DFT results

compound & symmetry & functional & cell volume per atom [Å³/atom] \\
\hline
CoVO4 & Cmmm & hybrid DFT (HSE06) & 9.0 \\